DFT-r2SCAN run on a-InGaZnO4 (low density, 4.75 g/cc), Zn atom (bonded to 4 O at 1.93 to 2.04 Å), quenched, defect-free, sample ID 4 (remark: such values missed their lab check; a learned potential made the glass) finished: ⁶⁷Zn C_Q = 46.3 MHz, quadrupolar asymmetry = 0.20